DFT results

Cu2GeTe4 (#121)
functional: r2SCAN+rVV10
electrons per atom (filled shells, Cu 3d): 9.7
band centre from the Fermi level (filled shells, Cu 3d): -2.81 eV
electrons per atom (filled shells, Ge 4s): 1.5
band centre from the Fermi level (filled shells, Ge 4s): -9.27 eV
electrons per atom (filled shells, Ge 4p): 2.5
electrons per atom (filled shells, Te 5s): 1.8

Mn7ZnN2 (manganese zinc nitride) (#123)
functional: r2SCAN
electrons per atom (filled shells, Mn 3d): 5.6
band centre from the Fermi level (filled shells, Mn 3d): -3.22 eV
electrons per atom (filled shells, Zn 3d): 10
band centre from the Fermi level (filled shells, Zn 3d): -7.68 eV
electrons per atom (filled shells, N 2p): 4.4
band centre from the Fermi level (filled shells, N 2p): -6.71 eV